bare a-HfO2, bis(ethylbenzene)molybdenum adsorbed, slab cell with a surface area of 1.19 nm²; HSE06-D3(BJ)//r2SCAN+rVV10 (remark: not checked against measurements; crowded by its periodic images; one patch of a glass that a learned potential made); adsorption energy of the intact molecule, negative when bound: -1.88 eV